{"compound": "Mo", "space_group": "Im-3m", "system": "Ta-H pair (Ta on Mo's site and interstitial H), 108-site supercell", "method": "r2SCAN meta-GGA", "Ta–H interatomic distance (most energetically favourable geometry identified) [Å]": 2.85}